Q: What does PBEsol ΔSCF on r2SCAN+rVV10 geometries give for a surface O atom (bonded to H and Si, and to Hf of the adsorbate; 0.3 Å below the adsorbate-free surface's top heavy atom) beside the adsorbed product of the step O-H* + O-Hf(OMe)3* → (O)2Hf(OMe)2* + MeOH (earlier: Hf(OMe)4 monomer binds at O-H and loses OMe as MeOH) on a-SiO2 functionalized with OH at 4.1 groups/nm² (adsorbate coverage of 0.69 per nm²) (remark: its lab check passed, but had no case like this; one small patch, and a learned potential made the glass; the surface is metastable, as it has a lower form; the product may have lower forms)?
A: The O 1s core-level binding energy (CLBE, from the surface's pre-adsorption vacuum level, aligned to one measured peak) is 539.84 eV and the O 1s core-level shift with respect to the substrate line is 1.68 eV.

Task: estimate the r2SCAN ΔSCF on r2SCAN+rVV10 geometries result for an O atom (bonded to H and C, and to Ga of the surface; donating an H bond to O) of intact adsorbed MeOH on amorphous InGaZnO4 with 6.9 OH per nm² (coverage 0.86 per nm²) (remark: not checked against measurements; one small patch, and a learned potential made the glass; the surface is metastable, as it has a lower form; at best metastable, as a reacted form is lower).
Answer: O 1s XPS chemical shift referenced to gaseous methanol (O bonded to H and C) -0.88 eV, initial-state part of the O 1s shift (relative to O bonded to H and C in gaseous MeOH) 1.16 eV and final-state (screening) part of the O 1s shift (relative to O bonded to H and C in gaseous MeOH) -2.04 eV

Task: estimate the ωB97M-V//r2SCAN+rVV10 result for the ligand transfer F* + Al(CH3)3 → CH3* + AlF(CH3)2, which hands CH3 to a top Hf atom (originally bonded to 5 F and 1 O) on a-HfO2 with 6.7 F/nm² (1.19 nm^2 surface supercell) (remark: r2SCAN+rVV10 missed its lab check on barriers; a higher saddle may lie on the way; a lower path may exist; one patch of a glass that a learned potential made; the surface is metastable, as it has a lower form).
Answer: Ea from the adsorbed state 0.50 eV, energy of the transition state relative to the isolated reactants -0.71 eV, Ea,rev (from the adsorbed products) 0.82 eV and max_(i<j) (Ej − Ei) along the reaction path, including desorption 1.68 eV

Task: estimate the RPBE//rev-vdW-DF2 result for the reaction CH2CH* → CH2* + CH* on Si-terminated Mo3Si(110) (remark: not checked against measurements).
Answer: ΔE_rxn (species adsorbed separately) 0.45 eV

Q: What does transition-state theory on r2SCAN+rVV10 give for the reaction N-H* + MoOF4 → N-MoOF3* + HF on AlN(0001) fully covered by NH2 and NH3 in a 3:1 ratio, one per top Al site (1.00 nm² surface unit cell, gas-phase pressure of 10 Pa) (remark: this method missed its lab check on sticking probabilities; an unconfirmed saddle; includes a surface proton's move; other bonds change too; the polar slab has an unscreened field; the saddle may be that of another motion; with estimated vibrations)?
A: The log₁₀ of the net reaction rate per surface site (s⁻¹) at 150 °C, side reactions ignored is 3.4, the log₁₀ of the net reaction rate per surface site (s⁻¹) at 250 °C, side reactions ignored is 2.8, the log₁₀ of the net reaction rate per surface site (s⁻¹) at 350 °C, side reactions ignored is 2.4 and the log₁₀ of the net reaction rate per surface site (s⁻¹) at 450 °C, side reactions ignored is 2.1.

Q: What does B3LYP-D4/C-PCM give for the scission of the Si-N bond of Si(NHSiH3)3-NH2 (a Si3N4 model cluster) by HF2⁻ in aqueous solution (plus 3 explicit H2O, etchant conc. 1 M, proceeding associatively) (remark: this method missed its lab check; ωB97M-V's Si-N barriers are far below those from measured etch rates)?
A: The free-energy increase ΔG at 25 °C between the two states identified by ωB97M-V as setting the barrier is 44.3 kJ/mol.

Task: estimate the HISS result for missing oxygen atom in amorphous Ga-Zn oxide with an Ga-to-Zn atomic ratio of 2:1 (sample #7, 168 atoms) (remark: a learned potential made the glass; not checked against measurements; corrected for the glass's own relaxation).
Answer: (+2/0) charge transition level below the conduction band minimum, between the most stable site of each charge state 0.25 eV

Task: estimate the TASK result for an O vacancy with added F near the interface of Si4O5N2 on Si(001) (0.3 Å into the amorphous Si4O5N2 from interface 1) (remark: one site in one model; the same calculation in HSE06 missed its lab check).
Answer: 0/-1 trap level above the silicon valence band edge 0.72 eV

Q: What does DFT-PBEsol give for HfO2:Pb (Pca2₁, 6.25% cation-site substitution, 3.12% of O sites vacant for charge balance) (fully relaxed Hf30Pb2O62 supercell, one special quasi-random structure)?
A: The tr(ε^S)/3 (static, relative) is 23.3, the static dielectric constant along the long a axis at fixed strain is 21.6, the ε22^S (static) is 24.1 and the static dielectric constant parallel to the polarization axis c at constant strain is 24.1.

Q: What does r2SCAN ΔSCF on r2SCAN+rVV10 geometries give for a Mo atom (in Cl4Mo; bonded to 4 Cl, and to N of the surface) of the adsorbed product of the step MoCl5 → MoCl4* + Cl* on clean TiN(100) surface (adsorbate coverage of 0.86 per nm²) (remark: not checked against measurements; the product may have lower forms; about the mean of a spin-split line; less sure for a transition metal in a compound)?
A: The Mo 3d5/2 core-level shift vs. Mo bonded to 6 C in gaseous molybdenum hexacarbonyl (adsorbate-free surface work function added) is -3.89 eV, the initial-state part of the Mo 3d5/2 shift (relative to Mo bonded to 6 C in gaseous hexacarbonylmolybdenum, after adding the adsorbate-free surface's work function) is -0.58 eV and the final-state (screening) part of the Mo 3d5/2 shift (relative to Mo bonded to 6 C in gaseous hexacarbonylmolybdenum, after adding the adsorbate-free surface's work function) is -3.31 eV.

Q: What does transition-state theory on r2SCAN+rVV10 give for trimethylaluminium adsorbed on a full inhibitor layer of aniline (bound by aniline → C6H6N* + ½ H2; 2.0 per nm²), less one molecule per cell, on bare W(110) surface (simulation cell cross-section 1.48 nm²) (remark: not checked against measurements; with estimated vibrations)?
A: The Arrhenius activation energy of molecular desorption at 250 °C is 2.21 eV, the log10 of the pre-exponential for desorption of the adsorbed molecule without reaction, in s⁻¹, at 250 °C is 19.3, the log10 of the first-order rate constant for molecular desorption in s⁻¹ at 150 °C is -7.0, the log10 of the first-order rate constant for molecular desorption in s⁻¹ at 250 °C is -2.0 and the log10 of the first-order rate constant for molecular desorption in s⁻¹ at 350 °C is 1.4.

Task: estimate the DFT-PBEsol result for wurtzite Al0.67Sc0.33N with B on 8.33% of the cation sites ((0001) film at +1% biaxial strain, one quasi-random Al28Sc16B4N48 cell) (remark: the same calculation in r2SCAN+rVV10 missed its lab check).
Answer: thickness coupling coefficient kt² 23.8 %